Simulation summary

formula; symmetry; case; method; remark; result
Hg1 Pb4 Se5; R-3m; -; r2SCAN; -; harmonic average of the effective mass of holes over crystal directions 0.337 m₀
MgLi2SiS4; I-42m; -; r2SCAN-L; -; harmonic average of the effective mass of holes over crystal directions 1.556 m₀
Cu2 Hf3 Si4; C2/m; -; r2SCAN; -; "crystal density 9.364 g/cm³; mean nearest-neighbour distance 2.411 Å; lattice parameter along the a axis 9.861 Å; b-axis lattice constant 3.863 Å; c lattice constant 7.683 Å; conventional unit-cell parameter β 110.1 degrees"
Ag7 Cu1; I4/mmm; -; PBEsol; -; "arithmetic mean of the Voigt and Reuss shear moduli 36.08 GPa; polycrystalline Young's modulus (Hill) 98.63 GPa; single-crystal elastic constant C11 146.2 GPa; single-crystal elastic constant C12 111.6 GPa; single-crystal elastic constant C13 111.4 GPa; single-crystal elastic constant C33 148.9 GPa"
Cu2 Mo1 Te4; I-42m; -; r2SCAN+rVV10; -; cell volume per atom 27.7 A^3/atom
Fe1 Ni4 Pd4; C2/m; -; HSE06; doubtful: it includes the strain energy of another functional's geometry; ΔHf -0.23 eV per atom
In3 Pt4 Y2 Zn1; P-4m2; -; SevenNet-0 (machine-learned potential); -; cell volume per atom 20.9 A^3/atom
CuGe2As3; Cc; -; HSE06; -; calculated energy band gap 0.16 eV
TaPCl; Cm; -; vdW-DF-C09; -; ΔHf -0.77 eV per atom
Li1 Mg1 Pb1 Pd1; F-43m; -; PBEsol; -; cell volume per atom 17.7 A^3/atom
C16H6F4N2O2; P21/c; at 6 GPa; r2SCAN+D3(BJ); -; calculated direct band gap 1.064 eV
CH4N2Se; Pnma; on the lattice of CH4N2S; r2SCAN+D3(BJ); doubtful; harmonic average of the effective mass of holes over crystal directions 0.931 m₀